Computed values

At the B2GP-PLYP-D3(BJ)//ωB97X-D3(BJ) level, the electron-induced dipolar dissociation of gaseous CH2FCHF into F⁻ and rearranged CH2FCH⁺ (parent molecule: 1,2-difluoroethyl radical) (remark: not checked against measurements) shows a thermochemical reaction threshold ΔE(0 K) of 8.72 eV.

At the transition-state theory on HSE06-D3(BJ)//r2SCAN+rVV10 level, the reaction GeH4(g) + H* → GeH3* + H2(g) (exchange with a surface group; the two bonds swap partners) at a surface Si atom on H-covered Si(001)-2×1, strained by +3.0% in its plane (2.51 nm² cell) (remark: not checked against measurements; a lower path may exist) shows a log10(k/s⁻¹) from the adsorbed state at 800 °C of 0.9.

According to rev-vdW-DF2, the bond scission of adsorbed SiCl3OCH(CH3)2 that gives CH3CH(CH3)O* and SiCl3* on Si-terminated C54-type TiSi2(111) (remark: not checked against measurements) has a surface reaction energy ΔE, each adsorbate in its own cell of -0.43 eV.

According to PBEsol ΔSCF on r2SCAN+rVV10 geometries, a C atom (in C8H10O2Ru; bonded to O and Ru, and to 3 Ru of the surface; one of 2 alike) of the adsorbed product of the step Ru(dmbd)(CO)3 → Ru(dmbd)(CO)2* + CO* (dmbd = 2,3-dimethylbutadiene) on bare Ru(0001) (coverage 0.99 per nm²) (remark: not checked against measurements; the product may have lower forms) has a C 1s core-level shift (work function of the adsorbate-free surface added) with respect to C bound to O and Ru in gaseous Ru(dmbd)(CO)3 of -2.44 eV.

At the HSE06 level, Be on Al's site next to a vacancy of Al in wurtzite AlN (P63mc) (net spin 2 μB at charge +2 and 1 μB at charge +1) (remark: the same atoms are lower as another defect; such barriers missed their lab check, and real ones can be far lower) shows a Marcus activation energy for hole capture by the defect in charge state +1 of 0.00 eV.

At the PBE0-D3(BJ) level, the gas-phase reaction IrCp(cod) → IrCp + cod (cod: 1,5-cyclooctadiene) (remark: not checked against measurements) shows a BDE_298 of 501.4 kJ mol⁻¹ and a ΔS(298 K, 1 bar) for the reaction of 213 J/(mol K).

According to PBEsol ΔSCF on HSE06 geometries, an O atom (bonded to 1 Si at 1.63 Å and 1 Hf at 1.97 Å with an angle of 137°; bonded to the added Hf; 2.4 Å into the amorphous SiO2 from the interface) at interstitial Hf (charge +2; 1.0 Å into the amorphous SiO2 from the interface) in a stack of amorphous SiO2 with a monoclinic HfO2(001) overlayer (remark: atoms' shifts narrowly missed their lab check; one small model of the interface; includes a wider rearrangement of the stack; atoms move off their sites) has an O 1s core-level shift relative to the same atom in the defect-free structure of -0.52 eV, an initial-state contribution to the O 1s core-level shift relative to the same atom without the defect of 0.34 eV and an O 1s chemical shift due to final-state effects, relative to the same atom in the defect-free system of -0.86 eV.

At the r2SCAN-D4//ωB97X-D3(BJ) level, dissociative electron capture by gaseous SiHBr to give SiBr + H⁻ (remark: not checked against measurements) shows a thermochemical reaction threshold ΔE(0 K) of 2.26 eV.

According to HSE06, Pd_Se in free-standing monolayer 2H-WSe2 (remark: a hybrid suits the metal reservoir poorly; a lower bound, as the guest's own compounds aren't counted; not checked against measurements) has an E^f(q = 0) at the W-rich limit, Pd chemical potential set by bulk fcc Pd of 1.30 eV and an E^f(q = 0) at the Se-rich limit, Pd chemical potential set by bulk fcc Pd of 2.27 eV.

According to ωB97M-V/SMD//B3LYP-D4, the second transition state in the aqueous oxidation of the Ge-Si bond of Ge(OSiH3)3-SiH3 (a cluster model of SiGe under its native oxide) by HO2⁻ (3 further explicit waters, etchant at 1 mol/L, multistep oxidation; at this point: Si-O forms and Ge-O breaks) has a Ge-Si Wiberg bond order (bond to the leaving group) of 0.89, an IAO charge on the central Ge atom of 1.28 e and an IAO atomic charge on the departing Si atom of 0.50 e.

At the CCSD(T)//ωB97X-D3(BJ) level, the H⁺ + BO⁻ ion-pair channel of gas-phase B(O)H under electron impact (remark: not checked against measurements) shows a thermochemical reaction threshold ΔE(0 K) of 15.82 eV.

At the CCSD(T)//PBE0-D3(BJ) level, the gas-phase reaction Cr(CO)5 → Cr(CO)4 + CO shows a BDE_298 of 162.0 kJ mol⁻¹.

At the r2SCAN+rVV10 level, a free-standing (010) film of 6 cation layers cut from monoclinic (P21/c) ZrO2 (2×1 cell, bare) (remark: this method missed its lab check) shows a Δd_1,2/d_bulk (cation layers counted from the surface, average of both surfaces) of -7.9 %, a Δd_2,3/d_bulk (cation layers counted from the surface, average of both surfaces) of 2.0 % and a Δd_3,4/d_bulk (cation layers counted from the surface, average of both surfaces) of -0.7 %.

According to HSE06 on r2SCAN geometries, an O atom (neighbours Ga at 1.86 Å (which has 5 O), Ga at 1.91 Å (3 O), Ga at 1.95 Å (5 O); 2.29 Å from the defect) at an O vacancy holding one H (charge -1; as H on metal; the missing O was bonded to 3 Ga; nearest metals Ga at 1.9 Å, Ga at 2.0 Å, Ga at 2.6 Å, Ga at 3.2 Å and Ga at 3.4 Å) in amorphous indium-gallium oxide (1:5 In:Ga) (remark: such values missed their lab check; a learned potential made the glass; metals trap two of the electrons, and in HSE06 such forms are almost never as stable as charge +1) has an oxygen-17 quadrupolar coupling C_Q of 3.57 MHz and an EFG asymmetry parameter η of 0.39.

At the a collision-limit estimate on CCSD(T)//PBE0-D3(BJ) level, the gas-phase reaction ZrF4(NHMe2) → ZrF4 + HNMe2 (remark: not checked against measurements) shows a maximum possible log10 k∞ at 200 °C, k∞ in s⁻¹ of 5.2, a maximum possible log10 k∞ at 300 °C, k∞ in s⁻¹ of 7.4 and a maximum possible log10 k∞ at 400 °C, k∞ in s⁻¹ of 9.0.

According to ωB97M-V/C-PCM//B3LYP-D4, the aqueous cleavage of the Si-O bond of Si(OH)2-O in the ring Si(OH)2O(Si(OH)2O)2 (a cluster model of strained SiO2) by water (+3 explicit H2O, pure H2O, associative) (remark: this method missed its lab check; the change with temperature is unreliable) has a log10 of the Eyring rate constant per bond (s⁻¹) in pure water at 80 °C of -1.9 and a log10 of the Eyring rate constant per bond (s⁻¹) in pure water at 160 °C of -1.1.

At the rev-vdW-DF2 level, the band of the C-C stretch of CH2 bonded to C and Si (mixed with the C-C stretch of CH3 bonded to C; skeletal bend at Si bonded to C and three O; the higher in wavenumber of 2 such; one mode per cell) at the reacting site after the step O-H* + Si(nPr)(OMe)3 → O-Si(nPr)(OMe)2* + MeOH on hydroxylated (101) face of α-cristobalite SiO2 with 4.9 OH nm⁻² present as single silanols (cell area 1.6 nm²) (remark: such values missed their lab check in r2SCAN+rVV10; the product may have lower forms) shows a harmonic wavenumber of 1052 cm⁻¹.

At the B3LYP-D4/C-PCM level, the first intermediate in the aqueous cleavage of the Si-Si bond of Si(OH)3-SiH3 (a cluster model of silicon) by water (1 further explicit water, in pure water, associative path; at this point: adduct) shows an interatomic distance r(Si-Si) for the bond to the departing group of 2.420 Å.

At the ωB97X-D3(BJ) level, gaseous Li(dmae)⁺ (doublet, cation of: (2-dimethylaminoethoxo)lithium) shows a distance between Li and O of 1.937 Å, a distance between Li and N of 1.997 Å and a ∠N–Li–O of 90 degrees.

At the r2SCAN level, an O atom (bonded to 3 In and 1 Zn; 2.56 Å from the defect) at an O vacancy (charge 0; the missing O was bonded to 2 In and 2 Zn; nearest metals In at 1.4 Å, Zn at 1.8 Å, In at 2.4 Å, Zn at 2.8 Å and In at 3.8 Å) in amorphous form of InGaZnO4 (remark: not checked against measurements; a learned potential made the glass; with the core hole its sign may differ) shows an O 1s XPS binding energy shift (initial-state approximation) referenced to the mean of all O sites in the defect-free film of -0.15 eV and a defect-induced initial-state shift in the O 1s binding energy of the same atom of 0.12 eV.

According to r2SCAN, Ce-doped antipolar orthorhombic Pbca Hf0.5Zr0.5O2 with 6.25% of the cation sites occupied by Ce (epitaxially strained to the (111) plane of the polar phase at +3% biaxial strain, in its own lowest-energy orientation, single Hf15Zr15Ce2O64 SQS) (remark: not checked against measurements) has an energy difference from the polar Pca2_1 film, E − E_film(Pca2_1) of 5.2 meV per formula unit.

According to LAK on r2SCAN geometries, an In atom (with a share of the trapped electrons; neighbours O at 2.21, 2.22, 2.25 and 2.36 Å; nearest metal Zn at 2.72 Å; 1.84 Å from the defect) at an O vacancy holding one H (charge -1; as H on metal; the missing O was bonded to 3 In and 1 Zn; nearest metals Zn at 1.8 Å, In at 1.8 Å, In at 2.2 Å, Zn at 2.9 Å and In at 3.2 Å) in amorphous In-Zn oxide (In:Zn = 2:1) (remark: such values missed their lab check, which had only other elements; a learned potential made the glass; it may ionize in a larger cell; metals trap two of the electrons, and in HSE06 such forms are almost never as stable as charge +1) has an indium-115 quadrupolar coupling C_Q of -329 MHz and an EFG asymmetry parameter η of 0.81.

According to r2SCAN, an O_{As}-Si_{Al} pair in AlAs (charge +1, C3v symmetry, local vibrational mode: the 5th highest of 5, 2-fold degenerate, in a phonon gap) has a fractional contribution of a nearby arsenic atom to the kinetic energy of the mode (3rd highest of 5 such contributions) of 0.05, a modal KE fraction (nearby As, 4th highest value of 5) of 0.05 and a modal KE fraction (nearby As, 5th highest value of 5) of 0.05.

At the PBE0-D3(BJ)//ωB97X-D3(BJ) level, the InCl2 + rearranged SiH3O⁺ + 2e⁻ channel in the electron ionization of gas-phase InCl2(OSiH3) (remark: not checked against measurements) shows a thermochemical reaction threshold ΔE(0 K) of 9.74 eV.